Computed values

TiSiO4 (titanium orthosilicate) (space group Cmmm), (100) face, 12.6 Å film by PET-OMat-S (machine-learned potential) → surface energy 0.61 J/m²